Simulation summary

| crystal | space group | system | method | remark | result | experiment |
|---|---|---|---|---|---|---|
| MgGeP2 | I-42d | - | DD-RSH-CAM+SOC | - | calculated widest gap near the Fermi level 2.172 eV; calculated gap between filled and empty levels 2.172 eV | MgGeP2 (sphalerite, F-43m): band gap 2.0 eV |
| W$_2$MoCo$_3$ intermetallic | Pmm2 | - | HSE12s | doubtful: the cells may be in different spin or electronic states, so their differences needn't come from the stated change | density of states within about 0.4 eV of the Fermi level 0.644 states/eV per atom | - |
| Rh$_2$Cu$_5$ intermetallic | P$\bar{1}$ | Zn$_\text{Cu}$ center (next to 8 Cu and 4 Rh), 1 out of 20 | LDA | - | density of states within about 0.4 eV of the Fermi level 0.932 states/eV per atom | - |
| ThBaP$_2$O$_8$ | C2/c | V$_\text{P}$ (q = 0) center, supercell of 48 atoms | r2SCAN | doubtful: the cell isn't fully relaxed | net spin moment of the cell 1 μB; largest spin moment on one atom 0.320 μB | - |
| ordered Mg$_{0.75}$Zn$_{0.25}$O(1 0 0) surface | P4/nmm | 7.5 Å thick film | rVV10 | - | ionization potential 4.55 eV | - |
| perovskite RhSmO$_3$(1 0 0) surface | - | 8.6 Å thick film | PBEsol | - | largest spin moment on one atom 5.010 μB | - |
| NbMoCoAl9 | P312 | Zn substituting for Al (site 3 of 4), 1 in 27 | r2SCAN+SOC | - | density of states within about 0.4 eV of the Fermi level 0.627 states/eV per atom | - |
| Cs2PtSSe | Imm2 | neutral Pt vacancy, 35-atom cell | PBEsol | doubtful: the moment doesn't fit the electron count, so bands are partly filled on this k-mesh | net spin moment of the cell 1.231 μB; largest spin moment on one atom 0.133 μB | - |